| formula | symmetry | functional | average QTAIM charge of Sr [e] | average QTAIM charge of Zn [e] | average QTAIM charge of O [e] | average QTAIM charge of Se [e] |
|---|---|---|---|---|---|---|
| OSeSrZn | P2_12_12_1, #19 | DFT-r2SCAN | 1.56 | 1.01 | -1.38 | -1.19 |